With r2SCAN, we obtain for arsenic on the tellurium site (As_Te) in PbSnSTe (space group R3m) (site fraction 1/7) an a-axis lattice constant of 4.331 Å, a c-axis length of 21.50 Å, an average distance from the dopant site to its 6 nearest neighbors of 3.002 Å and a relative change in mean atomic volume of -1.799 %.

With PBE, we obtain for beta-AgMgSb (space group P4/nmm) an a-axis lattice constant of 4.452 Å and a c-axis length of 6.903 Å.